DFT results

PtP2O7 (P21/c), (001) surface, ending in half a plane of O over O, P, PO2, half a plane of O and O, from the bulk band edges; r2SCAN meta-GGA; conduction band minimum below the vacuum level 7.97 eV
ordered BeGeAs0.5P1.5 (No. 5), (11-1)-oriented surface, terminated by As over BeGe, from the bulk band edges; HSE06 hybrid DFT; conduction band minimum below the vacuum level 4.08 eV